Computed values

compound & symmetry & system & theory & remark & result \\
\hline
W(CH3)Cl4 + Al(CH3)3 → W(CH3)2Cl3 + Al(CH3)2Cl (gas-phase ligand exchange) & - & - & r2SCAN-D4//ωB97X-D3(BJ) & not checked against measurements; strong spin-orbit coupling is left out & reaction enthalpy at 298 K -66.2 kJ/mol \\
ScCl3 + In(CH3)3 → Sc(CH3)Cl2 + In(CH3)2Cl (gas-phase ligand exchange) & - & - & PW6B95-D3(BJ)//ωB97X-D3(BJ) & not checked against measurements & reaction enthalpy at 298 K 53.1 kJ/mol \\
hexagonal 2H-WS2 (P63/mmc) with S sites 2.08% occupied by Te (7.7×10²⁰ dopants/cm³) & - & bulk layered host at its undoped r2SCAN+rVV10 lattice constants, regularly spaced neutral dopants, without spin-orbit effects & LAK on r2SCAN+rVV10 geometries & not checked against measurements & dopant scattering potential for electrons (rms matrix element times cell volume, between states 0.66 Å⁻¹ apart and 0.00 eV from the band edge) 20 eV Å³ \\
bare GaAs (001) face with the α variant of the centered 4×4 reconstruction & - & reaction Si2H6(g) → SiH3* + SiH3* (dissociative adsorption; SiH3 goes to the Ga atom and SiH3 to the As atom) at the two atoms of one dimer (bare Ga and bare As), dimer located midway along its block, lateral cell area 1.28 nm² & RPBE//r2SCAN+rVV10 & not checked against measurements & adsorption energy before reaction (negative if bound) 0.28 eV; reaction energy (from the separated reactants to the product) -0.14 eV \\
AlH(CH3)2Cl(ads) → Al(CH3)2Cl(ads) + H(ads) on Al-terminated NiAl(100) & - & - & rev-vdW-DF2 & - & Al-H distance in the transition state (breaking bond) 1.87 Å; magnitude of the transition state's imaginary frequency (rigid slab) 422 cm-1; net Bader charge on the adsorbate in the transition state -1.39 e; zero-point correction to the forward barrier -0.08 eV \\
antipolar orthorhombic Pbca ZrO2 with cation fractions of 6.25% lanthanum and 6.25% tantalum & - & epitaxial constraint: polar phase (001), biaxial strain +2%, orientation of lowest energy for this phase, 1 SQS, Zr28La2Ta2O64 & PBEsol & not checked against measurements & shortest edge of the pseudocubic cell 4.972 Å; middle edge of the pseudocubic cell 5.188 Å; longest edge of the pseudocubic cell 5.382 Å \\
OsSi & Pm-3m, no. 221 & unsupported nanowire of diameter 0.79 nm with its axis along [110], made, 16 atoms/cell, cell formula Os8Si8, 300 K, I ∥ wire axis & r²SCAN & not checked against measurements; magnetic here, unlike the bulk, perhaps spuriously & ballistic conductance (Fermi level shifted by -0.2 eV) 5.66 G₀; ballistic conductance (Fermi level shifted by -0.1 eV) 5.36 G₀; ballistic conductance (Fermi level shifted by +0.1 eV) 5.34 G₀; ballistic conductance (Fermi level shifted by +0.2 eV) 5.14 G₀ \\
Al3Sc & Pm-3m, no. 221 & vacancy-assisted Cd migration, substituting for Al, as a complex with a vacant Al site & r²SCAN & this method missed its lab check & activation energy of diffusion at a fixed vacancy concentration 1.05 eV \\
O vacancy near the SiO2/strained-Si0.75Ge0.25(001) interface, strain set by Si & - & 0.1 Å into the amorphous SiO2 from interface 1, total charge +1, reaction: Si-H-Si → Si-Si + H on a nearby anion & HSE06 + transition-state theory with a kT/h prefactor & one path at one site in one model; more than one step, with one saddle converged; not checked against measurements & log10 of the zero-point-corrected forward rate per second (at 125 °C) -9.4; log10 of the zero-point-corrected forward rate per second (at 400 °C) 0.0; log10 of the zero-point-corrected reverse rate per second (at 125 °C) 0.9; log10 of the zero-point-corrected reverse rate per second (at 400 °C) 6.0 \\
atomic N adsorbed on Mo(110) precovered with 1.1 PhMe per nm² & - & simulation cell of 1.75 nm² in the surface plane & rev-vdW-DF2 & - & shortest bond from adsorbate N to surface Mo 1.96 Å \\
surface reaction SiH3Cl(ads) → SiH2Cl(ads) + H(ads) on Co/Si-terminated CoSi(100) with 13.7 Si adatoms per nm² & - & simulation cell of 1.17 nm² in the surface plane & harmonic transition-state theory on RPBE//rev-vdW-DF2 & the reactant is unbound in this method, so this means little & log10 of the forward rate constant in s⁻¹ (200 °C) 3.6; log10 of the forward rate constant in s⁻¹ (300 °C) 4.9; log10 of the forward rate constant in s⁻¹ (400 °C) 5.8 \\
amorphous mixed oxide of indium, gallium and zinc in the atomic proportions 1:1:2 & - & O atom (bonded to 1 In, 1 Ga and 1 Zn; 3.35 Å from the defect) at an O vacancy with one H 2.1 Å away (charge -1; as H on metal; the missing O was bonded to 1 Ga and 3 Zn; the metals nearest to the vacant site are Ga at 1.5 Å, Zn at 1.7 Å, Zn at 1.8 Å, Zn at 2.0 Å and Zn at 3.3 Å) & HSE06 on r2SCAN geometries & such values missed their lab check; a learned potential made the glass; it may ionize in a larger cell; metals trap two of the electrons, and in HSE06 such forms are almost never as stable as charge +1 & quadrupole coupling C_Q of ¹⁷O 5.78 MHz \\
galena (PbS) & Fm-3m, no. 225 & interstitial F atom, growth conditions chosen to minimise the dopant's formation energy, F chemical potential -3.22 eV referenced to the element & r2SCAN+rVV10 with HSE06 band edges + a hydrogenic model with r2SCAN's band mass & a lower state may be missing; not checked against measurements & formation energy with Fermi level at valence band top (charge 0) 0.91 eV \\
amorphous InZnO_x (In/Zn = 5/1) & - & Zn atom (with a share of the trapped electrons; neighbours O at 1.94, 1.97 and 2.01 Å; nearest metal In at 2.88 Å; 4.53 Å from the defect) at interstitial H (charge -1; as a hydroxyl; nearest metals Zn at 2.5 Å, In at 2.7 Å, In at 2.9 Å, In at 2.9 Å and In at 3.1 Å) & HSE06 ΔSCF on r2SCAN geometries & not checked against measurements; a learned potential made the glass; it may ionize in a larger cell; metals trap two of the electrons, and in HSE06 such forms are almost never as stable as charge +1; includes a lasting rearrangement of the glass; without the cell's charged background, about 0.2 eV higher per unit of positive charge & core-level Zn 2p binding-energy shift (relative to its element's mean in the defect-free film) -0.30 eV \\
quartz-type GeO2 & - & diffusion of interstitial Al, path: the lowest for long-range travel, charge +1 & r²SCAN & not checked against measurements & migration barrier 2.56 eV; migration volume (positive if pressure raises the barrier) -30.7 Å³; slope of the migration barrier with tensile biaxial strain in the (001) plane 122 meV/%; slope of the migration barrier with tensile strain under uniaxial stress along [100] (minimum over orientations) 8 meV/%; slope of the migration barrier with tensile strain under uniaxial stress along [100] (maximum over orientations) 81 meV/% \\
second transition state in the aqueous cleavage of the Sn-O bond of Sn(OH)3-OZn(OH)(H2O)2 (a cluster model of an oxide of In, Ga, Zn or Sn, such as IGZO or ITO) by HF & - & 3 further explicit waters, etchant at 1 mol/L, a path on which the metal first binds the new group; at this point: Sn-O breaks & B3LYP-D4/C-PCM & - & Sn-O distance (bond to the leaving group) 3.015 Å; magnitude of the imaginary frequency 123 cm-1 \\